In-Ga-Zn oxide (amorphous, 4:1:1 metal atomic ratio), O atom (neighbours In at 2.17 Å (which has 6 O), In at 2.20 Å (6 O), In at 2.22 Å (5 O), In at 2.35 Å (6 O); 3.88 Å from the defect) at an O vacancy holding one H (charge +1; as H on metal; the missing O was bonded to 4 In; nearest metals In at 2.0 Å, In at 2.1 Å, In at 2.2 Å, In at 2.8 Å and In at 3.7 Å) by DFT-r2SCAN (remark: such values missed their lab check; a learned potential made the glass) -> ¹⁷O NMR quadrupolar coupling parameter C_Q 1.93 MHz, η (EFG) 0.26